diffusion Monte Carlo on cohesion (with LDA's fixed nodes) predicts that RbSrBO3 (P213) has a DMC cohesive energy of 5.516 eV atom⁻¹.
diffusion Monte Carlo on cohesion (with LDA's fixed nodes) gives Li3ScCl6 (C2, no. 5) a DMC cohesive energy of 3.891 eV atom⁻¹.
diffusion Monte Carlo on cohesion (with LDA's fixed nodes) predicts that alpha-LiAlO2 has a DMC cohesive energy of 5.68 eV atom⁻¹.
diffusion Monte Carlo on cohesion (with LDA's fixed nodes) predicts that ordered Sr2NI0.5Br0.5 (R-3m, no. 166) has a DMC cohesive energy of 3.79 eV atom⁻¹.
diffusion Monte Carlo on cohesion (with LDA's fixed nodes) gives BeAl2SiN4 (I-42m) a DMC cohesive energy of 5.80 eV atom⁻¹.
diffusion Monte Carlo on cohesion (with LDA's fixed nodes) gives Sr(SH)I (P63mc) a DMC cohesive energy of 3.57 eV atom⁻¹.
diffusion Monte Carlo on cohesion (with LDA's fixed nodes) predicts that Sb(SH)S (Pnma, no. 62) has a DMC cohesive energy of 2.962 eV atom⁻¹.
diffusion Monte Carlo on cohesion (with LDA's fixed nodes) predicts that Na3BeH5 (I4/mcm, no. 140) has a DMC cohesive energy of 2.36 eV atom⁻¹.
diffusion Monte Carlo on cohesion (with LDA's fixed nodes) gives Na2LiAlF6 (P2_1/c, no. 14) a DMC cohesive energy of 4.755 eV atom⁻¹.
diffusion Monte Carlo on cohesion (with LDA's fixed nodes) gives ordered BeTe0.75Se0.25 (I-42m, no. 121) a DMC cohesive energy of 3.55 eV atom⁻¹.
diffusion Monte Carlo on cohesion (with LDA's fixed nodes) gives TeSe (P1, no. 1) a DMC cohesive energy of 2.49 eV atom⁻¹.
diffusion Monte Carlo on cohesion (with LDA's fixed nodes) gives B1 MgSe a DMC cohesive energy of 3.54 eV atom⁻¹. As measured, MgSe (phase not stated) has a cohesive energy of 662 kJ/mol (heats of formation).
diffusion Monte Carlo on cohesion (with LDA's fixed nodes) predicts that Ca4ZrN4 (P-1, no. 2) has a DMC cohesive energy of 4.98 eV atom⁻¹.
diffusion Monte Carlo on cohesion (with LDA's fixed nodes) gives NaB3S5 (Pna2_1, no. 33) a DMC cohesive energy of 4.47 eV atom⁻¹.
diffusion Monte Carlo on cohesion (with LDA's fixed nodes) gives γ-Ca2SiO4 a DMC cohesive energy of 6.16 eV atom⁻¹.
diffusion Monte Carlo on cohesion (with LDA's fixed nodes) gives (CH6N3)(N3O4) (P-1, no. 2) a DMC cohesive energy of 3.80 eV atom⁻¹.
diffusion Monte Carlo on cohesion (with LDA's fixed nodes) gives zircon-type YPO4 a DMC cohesive energy of 6.54 eV atom⁻¹.
diffusion Monte Carlo on cohesion (with LDA's fixed nodes) gives Mg2SeS (R3m) a DMC cohesive energy of 3.73 eV atom⁻¹.
diffusion Monte Carlo on cohesion (with LDA's fixed nodes) gives Cs3HSe2O8 (C2/m) a DMC cohesive energy of 3.66 eV atom⁻¹.
diffusion Monte Carlo on cohesion (with LDA's fixed nodes) gives LiC5H3O4N2·H2O (P1) a DMC cohesive energy of 4.98 eV atom⁻¹.
diffusion Monte Carlo on cohesion (with LDA's fixed nodes) predicts that yttrium aluminium monoclinic (Y4Al2O9) has a DMC cohesive energy of 6.97 eV atom⁻¹.
diffusion Monte Carlo on cohesion (with LDA's fixed nodes) gives ordered BeTe0.5Se0.5 (R3m, no. 160) a DMC cohesive energy of 3.63 eV atom⁻¹.
diffusion Monte Carlo on cohesion (with LDA's fixed nodes) gives NaCaAsO4 (Pnma, no. 62) a DMC cohesive energy of 4.77 eV atom⁻¹.
diffusion Monte Carlo on cohesion (with LDA's fixed nodes) gives clinoenstatite (MgSiO3) (P2_1/c, no. 14) a DMC cohesive energy of 5.95 eV atom⁻¹.